GAM run on pyrochlore iridate Ir2Lu2O7, oxygen-site phosphorus (next to 4 Lu), 1 of 28 replaced finished: substitution energy = 8.59 eV
DFT (PBEsol) run on CoIrScTi [F-43m], titanium-site tungsten, 1 of 8 replaced finished: substitution energy = 1.96 eV
DFT (PBEsol) run on Fe5MnPdPt [Amm2], platinum-site iridium, 1 of 4 replaced finished: substitution energy = 0.30 eV
r2SCAN+rVV10 run on orthorhombic mercuric oxide, mercury-site arsenic, 1 of 16 replaced (remark: doubtful) finished: substitution energy = -0.32 eV
HSE06 hybrid DFT run on GaGeMn6 [P-6m2], manganese-site nickel (site 2 of 2), 1 of 18 replaced (remark: doubtful: it includes the strain energy of another functional's geometry) finished: substitution energy = -2.89 eV
PET-OMat-S (machine-learned potential) run on Br5Sn2Tl [Fmmm], tin-site indium, 1 of 8 replaced finished: substitution energy = 0.34 eV
DFT (PBEsol) run on CGe6Si7 [R3], silicon-site aluminum (site 2 of 3), 1 of 14 replaced finished: substitution energy = 0.23 eV
HSE06 hybrid DFT run on Al8CoHf2 [Cmmm], aluminum-site tin (site 1 of 3), 1 of 24 replaced finished: substitution energy = 1.08 eV
MACE-MPA-0 (machine-learned potential) run on Co3Fe6Ni3Pt4 [Cmmm], iron-site aluminum (next to 2 Co, 4 Fe, 2 Ni and 4 Pt), 1 of 12 replaced finished: substitution energy = -1.25 eV
r2SCAN meta-GGA run on MoSTe, molybdenum-site rhenium (8-fold site) in a sheet, 1 of 12 replaced finished: substitution energy = 1.47 eV
r2SCAN meta-GGA run on Rh5W3 [Amm2], tungsten-site niobium (site 1 of 3), 1 of 12 replaced finished: substitution energy = -0.84 eV
r2SCAN meta-GGA run on Ca2AgGa6Sn [C222], Ti substituting for Ca, 1 in 6 finished: substitution energy = 2.71 eV
vdW-DF-cx run on chalcopyrite zinc germanium phosphide [I-42d], germanium-site tin, 1 of 16 replaced (remark: doubtful: it includes the strain energy of another functional's geometry) finished: substitution energy = 0.22 eV
DFT (PBEsol) run on AgIn3S8Sn2 [R3m], tin-site bismuth (6-fold site), 1 of 4 replaced finished: substitution energy = -0.08 eV
HSE06 hybrid DFT run on CaNi4Sn2Sr [P-6m2], tin-site indium, 1 of 8 replaced finished: substitution energy = 0.69 eV
HSE06 hybrid DFT run on AsB4PSb2 [Pmm2], arsenic-site selenium, 1 of 8 replaced (remark: doubtful: it includes the strain energy of another functional's geometry) finished: substitution energy = 1.76 eV
r2SCAN meta-GGA run on AgRbSe2Zn [C2/m], silver-site lead, 1 of 6 replaced finished: substitution energy = 0.85 eV
HSE06 hybrid DFT run on GeLa2MgO6 [R-3], germanium-site niobium, 1 of 4 replaced finished: substitution energy = -1.89 eV
DFT (PBEsol) run on Ru2NiAg [Cmmm], In substituting for Ru, 1 in 18 finished: substitution energy = -1.17 eV
SevenNet-l3i5 (machine-learned potential) run on Ag2Rb2SeTe [P-6m2], silver-site lead (next to 3 Te), 1 of 8 replaced finished: substitution energy = 0.32 eV
DFT (PBEsol) run on OZr3 [P6322], zirconium-site zinc, 1 of 18 replaced finished: substitution energy = 0.99 eV
SevenNet-0 (machine-learned potential) run on Ag2GeHgSe2Te2 [C2], mercury-site copper, 1 of 4 replaced finished: substitution energy = 0.25 eV
HSE06 hybrid DFT run on Cr2AlC MAX phase [P63/mmc], Re substituting for Al, 1 in 8 (remark: doubtful: it includes the strain energy of another functional's geometry) finished: substitution energy = -2.52 eV
DFT (PBEsol) run on O5Ti4 [I4/m], titanium-site cadmium, 1 of 16 replaced finished: substitution energy = 4.66 eV